Calculated properties

## Co5In2Ni [Cm]
DFT-PBEsol results
density of states within about 0.4 eV of the Fermi energy: 1.139 states/eV per atom
spin polarization near E_F: -61.34 %
highest spin moment of any atom: 1.861 Bohr magnetons

## NiCo2Pt [P3m1]
DFT (r2SCAN) results
density of states within about 0.4 eV of the Fermi energy: 0.825 states/eV per atom
spin polarization near E_F: -68.71 %
highest spin moment of any atom: 1.947 Bohr magnetons